| compound | symmetry | case | functional | result |
|---|---|---|---|---|
| monoclinic ordered ZnSe0.4Te0.6 | No. 8 | - | PBEsol | cell parameter a 7.235 Å; b-axis lattice constant 4.177 Å; cell parameter along the c axis 17.18 Å |
| tetragonal ordered Cu2Sb0.5As0.5 | No. 99 | silicon incorporated on the arsenic sublattice (SiAs), 1 of 4 replaced | PBEsol | cell parameter a 3.850 Å; cell parameter along the c axis 5.943 Å; average distance from the dopant site to its 9 nearest neighbors 2.559 Å; change in average atomic volume -0.929 % |
| MgCdZn6O8 | Cm | F substituting for O (site 2 of 6), 1 in 16 | PBEsol | cell parameter a 10.61 Å; b-axis lattice constant 6.594 Å; cell parameter along the c axis 7.791 Å; average distance from the dopant site to its 4 nearest neighbors 2.219 Å; change in average atomic volume 2.058 % |
| monoclinic Cl6 Mn1 Ni2 | No. 12 | - | rev-vdW-DF2 | cell parameter a 11.63 Å; b-axis lattice constant 3.511 Å; cell parameter along the c axis 9.920 Å; ρ 3.485 g/cm^3; mean nearest-neighbor separation 2.403 Å; lattice angle β of the conventional cell 115.1 degrees |
| double perovskite Ba2ZnMoO6 | - | nitrogen incorporated on the oxygen sublattice (NO), 1 of 24 replaced | PBE | cell parameter a 8.192 Å; average distance from the dopant site to its 2 nearest neighbors 1.926 Å; change in average atomic volume 0.430 % |
| hexagonal Pd3 Zn1 | No. 194 | - | PBE | cell parameter a 5.546 Å; cell parameter along the c axis 4.502 Å; ρ 10.65 g/cm^3; mean nearest-neighbor separation 2.749 Å; shortest interatomic distance 2.748 Å |
| trigonal Mo1 S3 Te1 Zr1 | No. 156 | vanadium incorporated on the zirconium sublattice, 1 of 4 replaced | PBE+D3(BJ) | cell parameter a 3.296 Å; cell parameter along the c axis 12.76 Å; average distance from the dopant site to its 3 nearest neighbors 2.390 Å; change in average atomic volume -1.966 % |
| HfSnS3Se | Cm | - | PBE+D3(BJ) | cell parameter a 13.21 Å; b-axis lattice constant 3.667 Å; cell parameter along the c axis 6.447 Å; ρ 5.663 g/cm^3; mean nearest-neighbor separation 2.574 Å; lattice angle β of the conventional cell 117.5 degrees |
| cubic C1 N3 Zr4 | No. 221 | - | PBEsol | cell parameter a 4.584 Å |
| tetragonal As4 C1 Zr4 | No. 139 | - | PBEsol | cell parameter a 4.639 Å; cell parameter along the c axis 21.56 Å; ρ 4.843 g/cm^3; mean nearest-neighbor separation 2.505 Å; shortest interatomic distance 2.320 Å |
| trigonal Co2 Ni1 Pt1 | No. 156 | iron incorporated on the platinum sublattice (FePt), with 11.1% iron | PBEsol | cell parameter a 2.578 Å; cell parameter along the c axis 8.147 Å; average distance from the dopant site to its 12 nearest neighbors 2.578 Å; change in average atomic volume -1.298 % |
| 2H-SnS2 | - | aluminum incorporated on the tin sublattice (AlSn), (0001)-oriented, in-plane biaxial strain of -1.6%, 1 of 18 sites doped | PBE+D3(BJ) | cell parameter a 3.609 Å; cell parameter along the c axis 5.822 Å; average distance from the dopant site to its 6 nearest neighbors 2.451 Å; change in average atomic volume -1.109 % |